First-principles data

Compound; Case; Method; Remark; Nuclear quadrupole coupling constant C_Q of ²H [MHz]; Asymmetry parameter of the nuclear quadrupole interaction
non-crystalline InGaZnO4 formed by cooling at 3 kelvin per picosecond; "H atom (of a hydroxyl; nearest O at 0.988 and 1.77 Å; its O has Zn at 1.97 Å (which has 4 O), Zn at 2.05 Å (4 O), In at 2.23 Å (6 O)) at interstitial H (charge +1; as a hydroxyl; nearest metals In at 2.3 Å, Zn at 2.4 Å, Zn at 2.4 Å, Ga at 2.7 Å and In at 2.8 Å)"; HSE06 on r2SCAN geometries; "such values missed their lab check, which had only other elements; a learned potential made the glass; includes a lasting rearrangement of the glass"; 0.226; 0.01